Calculated properties

Al$_2$O$_3$ (amorphous, initially bare) after 2-for-1 substitution of F for O at 0.9 O sites per square nanometer, reaction O(surface) + 2 HF(g) → 2 F(surface) + H2O(g), simulation cell with a 1.11 nm² cross-section parallel to the surface
functional: HSE06//r2SCAN+rVV10
remark: not checked against measurements; a rebuilt layer, which a real surface needn't reach; one patch of a glass that a learned potential made; the slab may be too thin
mean reaction energy (from zero up to this coverage): -2.92 eV

alpha-quartz SiO2 (P3221), B on Si's site next to interstitial Li, charge 0, atom: O with 1 B at 1.52 Å, 1 Si at 1.61 Å and 1 Li at 1.87 Å, 1.5 Å from the defect
functional: r²SCAN
Bader charge of O (ground state): -1.61 e
change in the Bader charge of O (from the perfect crystal): 0.01 e

the gas-phase reaction ZrCl4(py) → ZrCl4 + pyridine, py: pyridine
functional: a collision-limit estimate on ωB97M-V//PBE0-D3(BJ)
remark: not checked against measurements
log10 of an upper bound on the high-pressure rate constant in s⁻¹ (200 °C): 7.3
log10 of an upper bound on the high-pressure rate constant in s⁻¹ (300 °C): 9.1
log10 of an upper bound on the high-pressure rate constant in s⁻¹ (400 °C): 10.4

amorphous InGaZnO$_4$, O atom (bonded to 2 In and 1 Zn; 3.21 Å from the defect) at an O vacancy (charge 0; the missing O was bonded to 1 In, 1 Ga and 1 Zn; nearest metals In at 1.8 Å, Zn at 1.9 Å, Ga at 2.3 Å, In at 2.9 Å and In at 3.5 Å)
functional: r²SCAN
remark: such values missed their lab check; a learned potential made the glass
quadrupole coupling C_Q of ¹⁷O: 4.78 MHz
field-gradient asymmetry η: 0.38

surface reaction Mo(C$_6$H$_6$)(CO)$_2$_ads → Mo(C$_6$H$_6$)(CO)_ads + CO_ads over Mo(110)
functional: harmonic transition-state theory on optB88-vdW//rev-vdW-DF2
remark: the same calculation in rev-vdW-DF2 missed its lab check on barriers; close to its periodic image, so may depend on the cell's size; the saddle has no imaginary mode on a rigid slab; the barrier may be too low, as DFT didn't follow the whole path
log10 of the backward rate constant in s⁻¹ (300 °C, per site at unit coverages): 6.9

HCl(ads) on bare β-phase Si$_3$N$_4$(0001), molecularly adsorbed at 0.67 per nm²
functional: r2SCAN+rVV10
remark: not checked against measurements; the surface is metastable, as it has a lower form; at best metastable, as a reacted form is lower in r2SCAN+rVV10
adsorption energy (negative if bound): -0.77 eV

free-standing HfO$_2$ slab (parent phase: tetragonal P42/nmc, orientation: (100), cation layers: 8), indexing cell 3.6 Å × 3.6 Å × 5.2 Å, HF uptake of 3 per 37 Å² per side
functional: r2SCAN+rVV10
remark: not checked against measurements; it may have no barrier to the lower form; only metastable
mean bond length of OH bound to 2 cations (at the surface): 2.19 Å
mean Bader charge of OH bound to 2 cations (at the surface): -0.68 e
mean bond length of H2O bound to 1 cation (at the surface): 2.23 Å
mean Bader charge of H2O bound to 1 cation (at the surface): 0.07 e

diamond cubic Si (Fd-3m), S on Si's site next to interstitial O, charge 0, atom: Si with 1 O at 1.70 Å and 3 Si at 2.35 to 2.50 Å, 1.7 Å from the defect
functional: r2SCAN ΔSCF
remark: such values missed their lab check; one k-point can split like atoms by about 0.3 eV; the frozen core may make Si's shifts 10 to 20% too large
core-level Si 2p binding-energy shift (relative to the perfect crystal): 1.11 eV
initial-state part of the Si 2p shift (relative to the perfect crystal): 0.97 eV
final-state (screening) part of the Si 2p shift (relative to the perfect crystal): 0.14 eV

Zn/Sn co-substituted wurtzite GaN with cation-site fractions of 4.17% Zn and 4.17% Sn, 0 GPa, Ga$_{44}$Zn$_2$Sn$_2$N$_{48}$ quasirandom supercell, single configuration
functional: r2SCAN+rVV10
remark: not checked against measurements
electromechanical coupling kt²: 1.8 %

SiH$_2$OC(CH$_3$)(CHC(CH$_3$)(O))* → acac* + SiH$_2$* on Ru(0001), acac: acetylacetonate
functional: r2SCAN+rVV10//rev-vdW-DF2
remark: not checked against measurements
reaction energy (each species adsorbed separately): -0.02 eV

rutile magnesium difluoride, As-for-F substitution (As$_\text{F}$)
functional: r2SCAN with HSE06 band edges
remark: an unsure finite-size correction
zero phonon line (electron capture at charge +2): 4.81 eV
relaxation energy (electron capture at charge +2): 2.77 eV
mean phonon energy (electron capture at charge +2): 49 meV
lower bound on the Huang Rhys factor (electron capture at charge +2): 57.0
classical barrier to nonradiative capture (electron capture at charge +2): 0.38 eV
emission width at 300 K (electron capture at charge +2): 1.01 eV

hydrogen interstitial defect in amorphous In-Ga-Zn oxide of metal composition In:Ga:Zn = 2:1:3, sample size 28 (sites that can act as electron traps), Fermi level at E$_C$
functional: HISS
remark: a learned potential made the glass
share of sites whose stable charge is +1: 96 %
share of sites whose stable charge is -1: 4 %

bare (-111)-oriented monoclinic ZrO$_2$ surface, ordered monolayer of the thiol C12H10S (R-SH → RS* + H*, R = biphenyl-4-yl, H* on a surface anion)
functional: rev-vdW-DF2
remark: not checked against measurements; a small difference, which magnifies errors; at one density or more, protons moved, so the layer isn't quite the equation's product
reaction energy per added molecule (on going from 2.25 to 4.51 per nm², negative if favourable): -1.0 eV

gas-phase dissociative ionization e⁻ + Se(vinyl)2 → Se(vinyl)⁺ (rearranged) + C2H3 + 2 e⁻
functional: PBE0-D3(BJ)//ωB97X-D3(BJ)
remark: not checked against measurements; a ground state's spin is unsure
thermochemical threshold energy at 0 K: 11.48 eV

polar orthorhombic (Pca21) ZrO2 with Sc on 6.25% of the cation sites and Nb on 6.25% of the cation sites, stress-free, one quasi-random Zr28Sc2Nb2O64 cell, uniform polarization reversal with the polar and spacer layers swapping roles
functional: GGA-PBEsol
remark: not checked against measurements; another path to the same state is lower
switching barrier: 94.6 meV per formula unit

O vacancy in an W(110)-electrode stack of amorphous SiO$_2$ holding 1.8 more O per nm², in a-SiO$_2$, 3.9 Å from the outermost atomic plane of the electrode at interface 1, coordinated by 2 Si, 8.8×10¹³ cm⁻²
functional: LAK
remark: one site in one model; not checked against measurements
formation energy at the electrode's Fermi level (against O2 molecules): 4.77 eV
scavenging energy to move this site's O into the electrode (negative if favourable) (between the electrode's inner atoms): 5.48 eV
energy to move this site's O to the nearer interface (negative if favourable): 0.65 eV